{"formula": "h-BN", "sg": "P63/mmc", "case": "N on B's site, at the measured lattice, charge +1, spin 1/2, about D3h symmetry", "xc": "PBEsol on HSE06 geometries", "total spin-up minus spin-down population of the B atoms [electrons]": 0.13, "total spin-up minus spin-down population of the N atoms [electrons]": 0.87}